orthorhombic BaPdBi3 (Pmn21, orthorhombic) was studied in r2SCAN+rVV10, where its bismuth 6p occupation number per atom equals 3.5 and its centroid of the occupied Bi 6p PDOS (EF = 0) equals -2.68 eV.
hexagonal LaPtP (P-6m2, hexagonal) was studied in r2SCAN, where its phosphorus 3p occupation number per atom equals 3.7 and its centroid of the occupied P 3p PDOS (EF = 0) equals -3.71 eV.
tetragonal Y2Ir4InSi3 (P-4m2, tetragonal) was studied in r2SCAN, where its indium 5p occupation number per atom equals 2.1, its centroid of the occupied In 5p PDOS (EF = 0) equals -4.20 eV, its silicon 3p occupation number per atom equals 2.8 and its centroid of the occupied Si 3p PDOS (EF = 0) equals -4.27 eV.
tetragonal MnFe2NiN (P4/mmm, tetragonal) was studied in r2SCAN, where its manganese 3d occupation number per atom equals 5.6, its centroid of the occupied Mn 3d PDOS (EF = 0) equals -2.78 eV, its iron 3d occupation number per atom equals 6.6, its centroid of the occupied Fe 3d PDOS (EF = 0) equals -3.19 eV, its nickel 3d occupation number per atom equals 8.8 and its centroid of the occupied Ni 3d PDOS (EF = 0) equals -2.00 eV.
Within r2SCAN, tetragonal Fr3InGa8 (I-4m2, tetragonal) is found to have a gallium 4p occupation number per atom of 2.1 and a Ga 4p-band center vs. VBM (occupied states) of -2.91 eV.
Y6Ge2SiTe3 (C2/m) was studied in r2SCAN+rVV10, where its silicon 3p occupation number per atom equals 3.3, its centroid of the occupied Si 3p PDOS (EF = 0) equals -1.32 eV, its tellurium 5s occupation number per atom equals 1.7, its centroid of the occupied Te 5s PDOS (EF = 0) equals -11.74 eV, its tellurium 5p occupation number per atom equals 4.6 and its centroid of the occupied Te 5p PDOS (EF = 0) equals -3.39 eV.
Within r2SCAN, rhombohedral NaLuO2 (R-3m, rhombohedral) is found to have a lutetium 5d occupation number per atom of 1.3, a Lu 5d-band center vs. VBM (occupied states) of -2.43 eV, a lutetium 4f occupation number per atom of 14, a Lu 4f-band center vs. VBM (occupied states) of -1.67 eV, an oxygen 2p occupation number per atom of 5.0 and an O 2p-band center vs. VBM (occupied states) of -1.86 eV.
Within r2SCAN, monoclinic La3Si2O7Cl3 (P21, monoclinic) is found to have an oxygen 2p occupation number per atom of 5.0, an O 2p-band center vs. VBM (occupied states) of -2.20 eV, a chlorine 3p occupation number per atom of 5.4 and a Cl 3p-band center vs. VBM (occupied states) of -1.32 eV.